DFT results

[r²SCAN+rVV10] 1L MoSSe (Se side down)/Bi(0001) interface: unrelaxed work of separation = 0.281 J/m², spacing = 3.42 Å, work function of the contact = 3.92 eV, change of vacuum level on adding the sheet = 0.790 eV
[r²SCAN+rVV10 with HSE06 band edges] Pm-3m MgAu(110) on P43212 Y2Ge2O7(101) (remark: this method failed a lab check: a barrier's change between two metals on one substrate): electron barrier = 1.42 eV, hole barrier = 4.41 eV